Simulation summary

V on Si's site near the interface of SiO2 on the polar faces of 4H-SiC, 1.3 Å into the 4H-SiC from interface 2, the C face, (000-1), of 4H-SiC against SiO2, at a site bonded to 4 C by r²SCAN (remark: one site in one model; shallow levels aren't counted) -> stable charge with the Fermi level at the VBM of 4H-SiC 1 e, stable charge with the Fermi level at the CBM of 4H-SiC -1 e